DFT results

| crystal | space group | method | remark | mixing energy relative to Sc3Ga5BAl3N12 and Sc3In5BAl3N12 in the P31m structure [meV per atom] |
|---|---|---|---|---|
| Sc3In3Ga2BAl3N12 | P3 | BLYP | doubtful: it includes the strain energy of another functional's geometry | 10.21 |
| Sc3In4GaBAl3N12 | P3, No. 143 | HSE06 | doubtful: it includes the strain energy of another functional's geometry | -6.092 |